DFT results

Task: estimate the r2SCAN+SOC result for the (010) surface of WMoGe4 (space group Cmmm) (16.4 Å film).
Answer: N(E) within ~0.2 eV of EF 0.436 states/eV per atom

Task: estimate the BEEF-vdW result for the (010) face of In₂Au₂Sn (space group No. 11) (t_film = 9.4 Å) (remark: doubtful).
Answer: N(E) within ~0.2 eV of EF 0.474 states/eV per atom

Q: What does GGA-PBEsol give for a (110) film of BaY2Ag3 (about 8 Å thick (on the ordered crystal's own axes), with Ca for the outermost Ba)?
A: The N(E) within ~0.2 eV of EF is 0.955 states/eV per atom.

Q: What does GGA-PBEsol give for the (110) surface of SrCd2 (space group Imma) (6.4 Å film)?
A: The N(E) within ~0.2 eV of EF is 0.704 states/eV per atom.

Task: estimate the v2-sregTM result for the (112̄0) face of TiV₃C₂P₂ (space group No. 156) (t_film = 6.1 Å).
Answer: N(E) within ~0.2 eV of EF 0.676 states/eV per atom

Q: What does r²SCAN give for LaY2ScIn4 (space group R-3m)?
A: The N(E) within ~0.2 eV of EF is 0.587 states/eV per atom.

Q: What does HSE give for a (101̄0)-oriented film of Ti₂NiAl₃ (~9 Å thick, indexed on the ordered crystal's axes, outermost Al replaced by Pt)?
A: The N(E) within ~0.2 eV of EF is 0.319 states/eV per atom, the DOS spin polarization near EF is 5.78 % and the highest spin moment of any atom is 1.056 Bohr magnetons.

Task: estimate the DFT-LDA result for ZrTi₂In₅ (space group No. 139).
Answer: N(E) within ~0.2 eV of EF 0.556 states/eV per atom

Task: estimate the N12 result for the (100) surface of Ni4Cu3Al (space group I4/mmm) (3.6 Å film).
Answer: N(E) within ~0.2 eV of EF 1.020 states/eV per atom

Q: What does rev-vdW-DF2 give for the (112̄0) face of CaAuAs (space group No. 187) (t_film = 10.8 Å)?
A: The N(E) within ~0.2 eV of EF is 0.310 states/eV per atom.

Task: estimate the GGA-PBEsol result for the (110) face of Ca₅Ga (space group No. 123) (t_film = 7.9 Å).
Answer: N(E) within ~0.2 eV of EF 1.075 states/eV per atom

Q: What does vdW-DF-cx give for the (110) face of TaCuZn₂ (space group No. 99) (t_film = 7.9 Å)?
A: The N(E) within ~0.2 eV of EF is 0.564 states/eV per atom.

Q: What does HSE give for the (100) surface of Ti3Au4Al (space group I4/mmm) (4.4 Å film)?
A: The N(E) within ~0.2 eV of EF is 0.388 states/eV per atom, the DOS spin polarization near EF is -43.20 % and the highest spin moment of any atom is 1.329 Bohr magnetons.

Q: What does optB88-vdW give for the (110) face of CoPtNi₂ (space group No. 99) (t_film = 7.4 Å)?
A: The N(E) within ~0.2 eV of EF is 1.425 states/eV per atom, the DOS spin polarization near EF is -63.57 % and the highest spin moment of any atom is 1.897 Bohr magnetons.

Q: What does PBEsol+D3(BJ) give for the (100) face of LaAuAgGe₂ (space group No. 119) (t_film = 8.7 Å)?
A: The N(E) within ~0.2 eV of EF is 0.507 states/eV per atom.

Task: estimate the DFT-LDA result for ZrNi₅B₂ (space group No. 71).
Answer: N(E) within ~0.2 eV of EF 0.429 states/eV per atom

Q: What does r²SCAN give for the (100) face of TaSi₂C₃ (space group No. 119) (t_film = 9.5 Å)?
A: The N(E) within ~0.2 eV of EF is 0.334 states/eV per atom.

Q: What does GGA-PBEsol give for the (101̄1) face of Y₄SeS₂ (space group No. 166) (t_film = 10.0 Å)?
A: The N(E) within ~0.2 eV of EF is 0.692 states/eV per atom.

Q: What does r²SCAN give for a (110)-oriented film of Ti₂ZnGe₃ (~8 Å thick, indexed on the ordered crystal's axes)?
A: The N(E) within ~0.2 eV of EF is 0.481 states/eV per atom.

Q: What does DFT-LDA give for the (100) surface of UIr2Ge2 (space group P4/nmm) (8.3 Å film) (remark: not the ground state)?
A: The N(E) within ~0.2 eV of EF is 1.592 states/eV per atom and the DOS spin polarization near EF is 71.47 %.

Task: estimate the r²SCAN result for rutile ruthenium oxide.
Answer: N(E) within ~0.2 eV of EF 0.510 states/eV per atom

Q: What does HSEsol give for the (101̄0) face of Ti₆CuGa₂ (space group No. 189) (t_film = 18.8 Å)?
A: The N(E) within ~0.2 eV of EF is 0.728 states/eV per atom.

Q: What does GGA-PBEsol give for ScPt2In (space group Fm-3m)?
A: The N(E) within ~0.2 eV of EF is 0.450 states/eV per atom and the Fermi-surface average of vF is 7.494 10⁵ m/s.

Q: What does LDA+SOC give for a (100) film of Mg2LaZn2 (about 9 Å thick (on the ordered crystal's own axes))?
A: The N(E) within ~0.2 eV of EF is 0.838 states/eV per atom.

Q: What does r²SCAN give for the (110) face of Pd₄Te (space group No. 114) (t_film = 11.4 Å)?
A: The N(E) within ~0.2 eV of EF is 0.810 states/eV per atom.

Task: estimate the BLYP result for the (100) face of Hf₂Al (space group No. 140) (t_film = 10.1 Å).
Answer: N(E) within ~0.2 eV of EF 0.861 states/eV per atom

Task: estimate the mBEEF result for the (001) face of YFeAl₄ (space group No. 51) (t_film = 20.0 Å).
Answer: N(E) within ~0.2 eV of EF 0.492 states/eV per atom

Task: estimate the r²SCAN result for YbCuSb (space group No. 186) (remark: doubtful).
Answer: N(E) within ~0.2 eV of EF 0.048 states/eV per atom

Q: What does r²SCAN give for a (110)-oriented film of RhNiAl₂ (~12 Å thick, outermost Al replaced by Ti) (remark: doubtful)?
A: The N(E) within ~0.2 eV of EF is 0.550 states/eV per atom.

Q: What does TM give for the (001) face of Ag₃In (space group No. 59) (t_film = 5.1 Å)?
A: The N(E) within ~0.2 eV of EF is 0.368 states/eV per atom.

Task: estimate the r2SCAN+SOC result for an atomically thin sheet of MoReS₃Se (space group No. 8) (N = 2 layers).
Answer: N(E) within ~0.2 eV of EF 0.485 states/eV per atom

Task: estimate the MS-B86bl result for InPd₄Sb₃ (space group No. 44).
Answer: N(E) within ~0.2 eV of EF 0.442 states/eV per atom